Calculated properties

With r2SCAN, we obtain for HgMg2S4Zn (space group Pmn2_1, orthorhombic) a formation enthalpy of -1.12 eV/atom.

With derived from AMSET without the carriers' screening of phonons (r2SCAN's bands fitted to HSE06's, with spin-orbit coupling), and from the phonons' Boltzmann equation (r2SCAN+rVV10), we obtain for CdMgSe2 (space group Pna2_1, orthorhombic) (temperature: 600, bands: hse06, carriers: electrons, doping: 19) an n-type zT_max at 600 K with κ_lat extrapolated from 300 K of 0.095.

Calculations on Mg4O5V (space group R-3m, rhombohedral) (temperature: 300) with Boltzmann equation in PET-OMat, on a structure that the potential relaxed and DFT didn't (remark: without scattering by spins) yield a κ_L along b at room temperature (BTE, MLIP) of 22.75 W/(m·K) and a c-axis lattice thermal conductivity at room temperature from the Boltzmann transport equation with a machine-learned potential of 15.64 W/(m·K).

Calculations on BiSi2Zr5 (space group I4/mcm, tetragonal) with r2SCAN yield a rigidity modulus of 71 GPa and an elastic modulus of 178 GPa.